DFT results

With GGA-PBEsol, we obtain for GaBP2 (P3m1) (+2% biaxial strain in the (0001) plane) a polycrystalline shear wave velocity of 4.562 km/s and an elastic Debye temperature θ_D of 593.2 K.
With vdW-DF, we obtain for Al (Fm-3m) (-1% uniaxial strain along [001]) a (ρλ)_ab of 5.055 10⁻¹⁶ Ω m², a ρ × λ parallel to the c axis of 5.163 10⁻¹⁶ Ω m², a strain energy of 0.745 meV atom⁻¹ and a σ_uniaxial (tensile > 0) of -1.118 GPa.